Simulation summary

Formula & System & Theory & Mean adsorption energy per adsorbate (negative if bound) (0.7 per nm²) [eV] & Mean adsorption energy per adsorbate (negative if bound) (3.0 per nm²) [eV] & Mean adsorption energy per adsorbate (negative if bound) (4.4 per nm²) [eV] & Mean adsorption energy per adsorbate (negative if bound) (5.9 per nm²) [eV] & Mean adsorption energy per adsorbate (negative if bound) (7.4 per nm²) [eV] & Mean adsorption energy per adsorbate (negative if bound) (8.9 per nm²) [eV] \\
\hline
ruthenium (10-15) surface with adsorbed NO & 1.35 nm² of surface per periodic cell & optB88-vdW//rev-vdW-DF2 & -3.13 & -3.00 & -2.94 & -2.90 & -2.80 & -2.76 \\